Computed values

* As2F8KRb (#5): r²SCAN mean electronic relative permittivity 2.132, long-wavelength refractive index (mean over directions) 1.460
* BIn2Ir2 (#71), at 3 GPa: MACE-MPA-0 (machine-learned potential) (remark: without LO-TO splitting) highest zone-center phonon frequency 538 cm⁻¹
* F6GeLiRb (#149): r²SCAN lattice constant a 5.132 Å, lattice constant c 6.080 Å, density 3.341 g/cm³, mean distance to the nearest neighbour 1.940 Å
* AlAs2Ga3SeSn (#8): PBEsol transverse speed of sound in a polycrystal 2.534 km/s, elastic Debye temperature 288.4 K
* ScCu3Ga2O6 (P-3m1): r²SCAN lowest optical phonon at the zone centre (negative if imaginary) 40.71 cm⁻¹
* Te2V (#164): r2SCAN+SOC calculated band gap 0.00 eV
* Bi3Mn6S2Se (#12): PBEsol volume 17.9 Å³ per atom
* AsP9Sb2 (#1): optB88-vdW volume 22.5 Å³ per atom
* HfSe2Te2W (#156): r2SCAN+rVV10 calculated band gap 0.00 eV
* Ga2GeTe (I-42d): r²SCAN hole mass (harmonic mean over directions) 0.099 m_e
* Ti (#191), +1.5% uniaxial strain along [0001]: PBEsol (remark: without LO-TO splitting) highest zone-center phonon frequency 219 cm⁻¹
* Ag4Sn (#12): PBEsol bulk modulus 105 GPa
* IrRu2W (#123): r²SCAN density 16.91 g/cm³, mean distance to the nearest neighbour 2.716 Å, lattice constant a 3.847 Å, lattice constant c 3.836 Å, mean distance from the Ir site to its 12 nearest neighbours 2.718 Å
* AlMg2Pd2 (#71), +0.5% uniaxial strain along [001]: PBEsol density of states within about 0.2 eV of the Fermi level 0.376 states/eV per atom, energy relative to the unstrained cell 0.087 meV/atom, uniaxial stress, positive in tension 0.412 GPa
* HfSnTe4 (#12): r2SCAN+D3(BJ) lowest optical phonon at the zone centre (negative if imaginary) 31.39 cm⁻¹
* InAl3P2As2 (R3m), +2% biaxial strain in the (0001) plane, other dimensions held: r2SCAN+D3(BJ)-ATM calculated band gap 1.78 eV